Calculated properties

r2SCAN meta-GGA predicts that the (110) face of La2H5 (space group I41/amd) (film thickness 3.9 Å) has a DOS near EF (about ±0.2 eV) of 0.196 states/eV per atom.